Simulation summary

When Ti$_2$CoAl$_3$ intermetallic (space group P4/mmm) is calculated with MACE-MPA-0 (machine-learned potential), the volume is 15 Å3/atom.
We ran r²SCAN on yttrium diboride (YB$_2$) (space group Cmcm) and found that its mass per unit volume is 4.364 g cm⁻³, its mean distance to the closest neighbouring atom is 1.926 Å, its length of lattice vector a is 5.262 Å, its unit cell dimension b is 5.317 Å, its lattice parameter c is 6.013 Å and its average distance from the B site to its first coordination shell is 1.614 Å. As measured, YB2 (AlB2 type, P6/mmm) has a density of 5.07 g/cm³ (X-ray density).
When Ga$_4$Te$_3$Se (space group P3m1) (P = 4.5 GPa) is calculated with r2SCAN+D3(BJ) (remark: without LO-TO splitting), the ω$_{max}$(Γ) is 316 cm⁻¹.
We ran PBEsol on MgPd$_5$Se (magnesium palladium selenide) (space group P4/mmm) and found that its theoretical band-gap energy is 0.0 eV.